Calculated properties

formula, symmetry, system, method, result
Sr3TaAl2O9, P-3m1, -, r2SCAN meta-GGA, density of electronic states g(E) within roughly 0.4 eV on either side of the Fermi level 0.344 states/eV per atom
tetragonal WGeSi, I4mm, "Oᵢ⁰, periodic cell with 36 atoms", r2SCAN meta-GGA, density of electronic states g(E) within roughly 0.4 eV on either side of the Fermi level 0.184 states/eV per atom
Ni3Bi2Se2, I213, "S substituting for Se, 1 in 8", HSE06 hybrid DFT, density of electronic states g(E) within roughly 0.4 eV on either side of the Fermi level 0.224 states/eV per atom
Ti4P3, I-43d, -, r2SCAN+rVV10, density of electronic states g(E) within roughly 0.4 eV on either side of the Fermi level 0.659 states/eV per atom
tetragonal Ni₄FeMn₅, P4/m, -, N12, density of electronic states g(E) within roughly 0.4 eV on either side of the Fermi level 0.978 states/eV per atom; DOS spin polarization near EF -6.89 %; largest atomic spin magnetic moment 3.459 μB
Pt2Sn3, P63/mmc, "Al substituting for Sn (10-fold site), 16.7% Al", rev-vdW-DF2, density of electronic states g(E) within roughly 0.4 eV on either side of the Fermi level 0.314 states/eV per atom
trigonal PdZrMg, P31m, "Ta_Zr, substitution level 1/9", HISS, density of electronic states g(E) within roughly 0.4 eV on either side of the Fermi level 0.636 states/eV per atom
tetragonal RhVTa₂, P4₂/mmc, "Sc_Ta, substitution level 1/16", HSE06 hybrid DFT, density of electronic states g(E) within roughly 0.4 eV on either side of the Fermi level 0.499 states/eV per atom
ScRh2CoC, P4/mmm, "Fe substituting for Co, 1 in 6", GGA-PBEsol, density of electronic states g(E) within roughly 0.4 eV on either side of the Fermi level 0.460 states/eV per atom; DOS spin polarization near EF -11.10 %; net spin magnetisation per cell 0.800 μB; largest atomic spin magnetic moment 0.675 μB
trigonal Y₂BaS₃, P3̄m1, "Sc_Y, substitution level 1/8", GGA-PBEsol, density of electronic states g(E) within roughly 0.4 eV on either side of the Fermi level 0.381 states/eV per atom
monoclinic Rh₅NiMg₅P, C2/m, middle pair, r2SCAN meta-GGA, density of electronic states g(E) within roughly 0.4 eV on either side of the Fermi level 0.299 states/eV per atom; defect pairing energy (negative when pairing is favourable) -0.007 eV
Sr2MoAlO6, Fm-3m, "Ta substituting for Mo, 1 in 4", r2SCAN meta-GGA, density of electronic states g(E) within roughly 0.4 eV on either side of the Fermi level 0.201 states/eV per atom; DOS spin polarization near EF 95.70 %; net spin magnetisation per cell 3 μB; largest atomic spin magnetic moment 0.633 μB